Computed values

Task: estimate the DFT (r2SCAN) result for MgIr₆Ga₅ in #65.
Answer: imaginary part of the dielectric constant due to interband transitions at 0.5 eV 18, imaginary part of the dielectric constant due to interband transitions at 0.75 eV 18, imaginary part of the dielectric constant due to interband transitions at 1 eV 24, imaginary part of the dielectric constant due to interband transitions at 1.25 eV 24, imaginary part of the dielectric constant due to interband transitions at 1.5 eV 20 and imaginary part of the dielectric constant due to interband transitions at 2 eV 17

Task: estimate the DFT (r2SCAN) result for SrAg₇Zn₅ in #44.
Answer: imaginary part of the dielectric constant due to interband transitions at 0.5 eV 108, imaginary part of the dielectric constant due to interband transitions at 0.75 eV 66, imaginary part of the dielectric constant due to interband transitions at 1 eV 42, imaginary part of the dielectric constant due to interband transitions at 1.25 eV 35, imaginary part of the dielectric constant due to interband transitions at 1.5 eV 23 and imaginary part of the dielectric constant due to interband transitions at 2 eV 11

Task: estimate the DFT (r2SCAN) result for Ti₆ON₂ in #162.
Answer: imaginary part of the dielectric constant due to interband transitions at 3 eV 13 and imaginary part of the dielectric constant due to interband transitions at 5 eV 7.8

Task: estimate the DFT (r2SCAN) result for Sc₃ZrP₃ in #198.
Answer: imaginary part of the dielectric constant due to interband transitions at 3 eV 10 and imaginary part of the dielectric constant due to interband transitions at 5 eV 9.8

Q: What does DFT (r2SCAN) give for CaLaSn4 in Cmcm?
A: The imaginary part of the dielectric constant due to interband transitions at 3 eV is 13 and the imaginary part of the dielectric constant due to interband transitions at 5 eV is 6.2.

Task: estimate the DFT (r2SCAN) result for RuRhCuSi in F-43m.
Answer: imaginary part of the dielectric constant due to interband transitions at 3 eV 13 and imaginary part of the dielectric constant due to interband transitions at 5 eV 7.7

Q: What does DFT (r2SCAN) give for Ca₂Ni₂Al in #15?
A: The imaginary part of the dielectric constant due to interband transitions at 3 eV is 9.4 and the imaginary part of the dielectric constant due to interband transitions at 5 eV is 3.0.

Q: What does DFT (r2SCAN) give for ordered LaPd₂Sb₁.₅P₀.₅ in #115?
A: The imaginary part of the dielectric constant due to interband transitions at 0.5 eV is 63, the imaginary part of the dielectric constant due to interband transitions at 0.75 eV is 44, the imaginary part of the dielectric constant due to interband transitions at 1 eV is 34, the imaginary part of the dielectric constant due to interband transitions at 1.25 eV is 17, the imaginary part of the dielectric constant due to interband transitions at 1.5 eV is 13 and the imaginary part of the dielectric constant due to interband transitions at 2 eV is 16.

Q: What does DFT (r2SCAN) give for Rh₂FeIn in #123?
A: The imaginary part of the dielectric constant due to interband transitions at 3 eV is 16 and the imaginary part of the dielectric constant due to interband transitions at 5 eV is 6.1.

Task: estimate the DFT (r2SCAN) result for SrCu₂Zn₃ in #63.
Answer: imaginary part of the dielectric constant due to interband transitions at 0.5 eV 134, imaginary part of the dielectric constant due to interband transitions at 0.75 eV 83, imaginary part of the dielectric constant due to interband transitions at 1 eV 37, imaginary part of the dielectric constant due to interband transitions at 1.25 eV 25, imaginary part of the dielectric constant due to interband transitions at 1.5 eV 17 and imaginary part of the dielectric constant due to interband transitions at 2 eV 9.3

Task: estimate the DFT (r2SCAN) result for ScZrF6 in Fm-3m.
Answer: imaginary part of the dielectric constant due to interband transitions at 0.5 eV 0.04, imaginary part of the dielectric constant due to interband transitions at 0.75 eV 0.02, imaginary part of the dielectric constant due to interband transitions at 1 eV 0.63, imaginary part of the dielectric constant due to interband transitions at 1.25 eV 0.53, imaginary part of the dielectric constant due to interband transitions at 1.5 eV 0.13 and imaginary part of the dielectric constant due to interband transitions at 2 eV 0.00

Task: estimate the DFT (r2SCAN) result for Sr₂Ni₄Ga₃Si in #115.
Answer: imaginary part of the dielectric constant due to interband transitions at 0.5 eV 77, imaginary part of the dielectric constant due to interband transitions at 0.75 eV 51, imaginary part of the dielectric constant due to interband transitions at 1 eV 35, imaginary part of the dielectric constant due to interband transitions at 1.25 eV 25, imaginary part of the dielectric constant due to interband transitions at 1.5 eV 21 and imaginary part of the dielectric constant due to interband transitions at 2 eV 14

Q: What does DFT (r2SCAN) give for SrNiIrAs₂ in #119?
A: The imaginary part of the dielectric constant due to interband transitions at 0.5 eV is 41, the imaginary part of the dielectric constant due to interband transitions at 0.75 eV is 29, the imaginary part of the dielectric constant due to interband transitions at 1 eV is 22, the imaginary part of the dielectric constant due to interband transitions at 1.25 eV is 18, the imaginary part of the dielectric constant due to interband transitions at 1.5 eV is 13 and the imaginary part of the dielectric constant due to interband transitions at 2 eV is 9.9.

Task: estimate the DFT (r2SCAN) result for Pd₂Cu₃ in #12.
Answer: imaginary part of the dielectric constant due to interband transitions at 0.5 eV 31, imaginary part of the dielectric constant due to interband transitions at 0.75 eV 29, imaginary part of the dielectric constant due to interband transitions at 1 eV 35, imaginary part of the dielectric constant due to interband transitions at 1.25 eV 30, imaginary part of the dielectric constant due to interband transitions at 1.5 eV 25 and imaginary part of the dielectric constant due to interband transitions at 2 eV 16

Q: What does DFT (r2SCAN) give for Sc₃HfRu₄ in #166?
A: The imaginary part of the dielectric constant due to interband transitions at 0.5 eV is 31, the imaginary part of the dielectric constant due to interband transitions at 0.75 eV is 13, the imaginary part of the dielectric constant due to interband transitions at 1 eV is 4.9, the imaginary part of the dielectric constant due to interband transitions at 1.25 eV is 3.1, the imaginary part of the dielectric constant due to interband transitions at 1.5 eV is 7.1 and the imaginary part of the dielectric constant due to interband transitions at 2 eV is 12.

Q: What does DFT (r2SCAN) give for Pd₆CuAg in #123?
A: The imaginary part of the dielectric constant due to interband transitions at 0.5 eV is 64, the imaginary part of the dielectric constant due to interband transitions at 0.75 eV is 35, the imaginary part of the dielectric constant due to interband transitions at 1 eV is 34, the imaginary part of the dielectric constant due to interband transitions at 1.25 eV is 26, the imaginary part of the dielectric constant due to interband transitions at 1.5 eV is 22 and the imaginary part of the dielectric constant due to interband transitions at 2 eV is 17.

Q: What does DFT (r2SCAN) give for La₃CO₂ in #70?
A: The imaginary part of the dielectric constant due to interband transitions at 0.5 eV is 8.3, the imaginary part of the dielectric constant due to interband transitions at 0.75 eV is 2.0, the imaginary part of the dielectric constant due to interband transitions at 1 eV is 1.0, the imaginary part of the dielectric constant due to interband transitions at 1.25 eV is 1.9, the imaginary part of the dielectric constant due to interband transitions at 1.5 eV is 3.6 and the imaginary part of the dielectric constant due to interband transitions at 2 eV is 4.1.

Task: estimate the DFT (r2SCAN) result for TaPd₆Pt in #139.
Answer: imaginary part of the dielectric constant due to interband transitions at 3 eV 18 and imaginary part of the dielectric constant due to interband transitions at 5 eV 5.7

Q: What does DFT (r2SCAN) give for YCu4Sn in F-43m?
A: The imaginary part of the dielectric constant due to interband transitions at 3 eV is 12 and the imaginary part of the dielectric constant due to interband transitions at 5 eV is 9.2.

Task: estimate the DFT (r2SCAN) result for Sr₂RhIr₃Sn₄ in #115.
Answer: imaginary part of the dielectric constant due to interband transitions at 0.5 eV 73, imaginary part of the dielectric constant due to interband transitions at 0.75 eV 53, imaginary part of the dielectric constant due to interband transitions at 1 eV 38, imaginary part of the dielectric constant due to interband transitions at 1.25 eV 31, imaginary part of the dielectric constant due to interband transitions at 1.5 eV 23 and imaginary part of the dielectric constant due to interband transitions at 2 eV 13

Q: What does DFT (r2SCAN) give for MoMnGaC in P-6m2?
A: The imaginary part of the dielectric constant due to interband transitions at 3 eV is 19 and the imaginary part of the dielectric constant due to interband transitions at 5 eV is 14.

Q: What does DFT (r2SCAN) give for CeCd₃ in #225?
A: The imaginary part of the dielectric constant due to interband transitions at 0.5 eV is 18, the imaginary part of the dielectric constant due to interband transitions at 0.75 eV is 21, the imaginary part of the dielectric constant due to interband transitions at 1 eV is 32, the imaginary part of the dielectric constant due to interband transitions at 1.25 eV is 30, the imaginary part of the dielectric constant due to interband transitions at 1.5 eV is 25 and the imaginary part of the dielectric constant due to interband transitions at 2 eV is 19.

Task: estimate the DFT (r2SCAN) result for BaMgRuGa₂ in #123.
Answer: imaginary part of the dielectric constant due to interband transitions at 0.5 eV 0.85, imaginary part of the dielectric constant due to interband transitions at 0.75 eV 1.5, imaginary part of the dielectric constant due to interband transitions at 1 eV 2.0, imaginary part of the dielectric constant due to interband transitions at 1.25 eV 3.5, imaginary part of the dielectric constant due to interband transitions at 1.5 eV 6.2 and imaginary part of the dielectric constant due to interband transitions at 2 eV 9.8

Task: estimate the DFT (r2SCAN) result for Sr₂ZnAl₇ in #115.
Answer: imaginary part of the dielectric constant due to interband transitions at 3 eV 21 and imaginary part of the dielectric constant due to interband transitions at 5 eV 4.1